Computed values

Calculations on an I atom (bonded to Hf, and to Ni and Si of the surface) of intact adsorbed HfI4 on bare NiSi(010), in the setting Pnma, whose b is the shortest axis (coverage 0.89 per nm²) with PBEsol ΔSCF on r2SCAN+rVV10 geometries (remark: not checked against measurements; the thin slab distorts; the surface is metastable, as it has a lower form; partly dissociated, with a bond stretched by over 18%; at best metastable, as a reacted form is lower) yield an I 3d5/2 binding energy shift relative to I bonded to Hf in gas-phase HfI4 (work function of the adsorbate-free surface added) of -2.22 eV.